## hydroxylated monoclinic HfO2(001), with 7.6 bridging OH per nm², then modified (added HCl: 5.7 per nm²), recoil ejection of H2O from the surface, center-of-mass impulse on H$_{2}$O along the outward normal, with its O atom 1.14 Å below the highest atom and 1 O-Hf bond to the substrate, cell area 1.06 nm², T = 0 K
r2SCAN results
remark: not checked against measurements
frozen-geometry removal energy E$_{rem}$ of neutral H$_{2}$O: 2.01 eV

## clean Si(100)-p(2×2) buckled-dimer surface after addition of 8.5 Cl atoms per nm², recoil ejection of SiCl2 from the surface, outward momentum normal to the surface imparted to the entire SiCl$_{2}$ moiety, attached via 2 Si–Si bonds with its Si lying 3.57 Å beneath the topmost atom, 1.18 nm² simulation cell, 0 K
PBEsol on r2SCAN geometries results
remark: the same calculation in r2SCAN missed its lab check on differences between elements' cohesive energies
frozen-geometry removal energy E$_{rem}$ of neutral SiCl$_{2}$: 3.58 eV